Task: estimate the r²SCAN+D3(BJ)-ATM result for a neutral vacancy on the indium sublattice (V_In) (site 3 of 3) in Sc2In3Ga3N8 in P3m1, trigonal (48-atom cell).
Answer: cell spin magnetic moment 3 μB and largest atomic spin magnetic moment 0.704 μB

Q: What does r²SCAN give for a neutral vacancy on the tantalum sublattice (V_Ta) in CaTaGe in P4/nmm, tetragonal (24-atom cell, from the pure elements)?
A: The defect formation energy is 2.76 eV.

Q: What does SevenNet-0 (machine-learned potential) give for B2 ScAl?
A: The volume is 19.4 Å3/atom.

Task: estimate the GGA-PBEsol result for substitutional lanthanum on the uranium site (La_U) in UNi2 in P6_3/mmc, hexagonal (1 in 12) (remark: doubtful).
Answer: density of states N(E) averaged over approximately EF ± 0.4 eV 1.747 states/eV per atom, cell spin magnetic moment 13.45 μB and largest atomic spin magnetic moment 1.112 μB

Q: What does HSE12 give for a neutral scandium self-interstitial (Sc_i) in MgSc2MoO6 in R3, rhombohedral (40-atom cell)?
A: The calculated maximum gap around the Fermi energy is 1.787 eV, the calculated gap between the highest occupied and lowest unoccupied levels is 1.064 eV, the cell spin magnetic moment is 9 μB and the largest atomic spin magnetic moment is 1.854 μB.

Task: estimate the GGA-PBEsol result for a (110) slab of V4MoPt5 in P4/mmm, tetragonal (3.8 Å film).
Answer: electron work function 4.76 eV

Q: What does N12 give for a neutral In vacancy (site 1 of 2) in Sc3In3Ga2N8 in C2/m (48-atom cell, from the pure elements) (remark: doubtful: it includes the strain energy of another functional's geometry)?
A: The defect formation energy is 3.72 eV.

Q: What does MACE-MPA-0 (machine-learned potential) give for substitutional gold on the platinum site (Au_Pt) in Pt3Al in Pm-3m, cubic (1 in 24)?
A: The substitution energy E_sub is 0.65 eV.